Calculated properties

1. SnCd2Si2O8 in C2/m, oxygen-site fluorine (site 2 of 4), 1 out of 16: r²SCAN substitutional energy 1.37 eV
2. SrZn2P2 in P-3m1, Al substituting for Zn, 1 in 12: LDA (remark: doubtful: it includes the strain energy of another functional's geometry) substitutional energy 0.06 eV
3. rhombohedral TiBaO3, oxygen-site germanium, 1 out of 21: MACE-MPA-0 (machine-learned potential) substitutional energy 8.45 eV
4. ZnAgYLa in F-43m, silver-site gold, 1 out of 8: HSE substitutional energy -1.07 eV
5. HfPd4Al3 in R-3m, Zr substituting for Hf, 1 in 4: r2SCAN+rVV10 substitutional energy 0.06 eV
6. InSb, indium-site aluminum, 1 out of 16: vdW-DF-C09 substitutional energy -0.13 eV
7. Zr2S3 in R-3, zirconium-site hafnium (site 2 of 3), 1 out of 16: PET-MAD-S 1.6 (machine-learned potential) substitutional energy 0.19 eV
8. pseudobrookite-type Ti2MgO5, magnesium-site germanium, 1 out of 6: r²SCAN substitutional energy 5.36 eV